First-principles data

We ran r2SCAN+rVV10 on a free-standing (001) film of 6 cation layers cut from antipolar orthorhombic (Pbca) Hf0.5Zr0.5O2 (indexed on a 10.0 × 5.2 × 5.1 Å cell, Hf and Zr in alternate planes, at +3% biaxial strain, bare) (remark: not checked against measurements; it may have no barrier to the lower form; only metastable) and found that its surface excess stress parallel to the cell edge of length 5.39 Å (positive values indicate tension) is -3.86 N/m, its transverse surface stress (90° to the 5.39 Å cell axis, tensile > 0) is -5.40 N/m and its magnitude of the surface shear stress along the 5.39 Å cell edge is 0.51 N/m.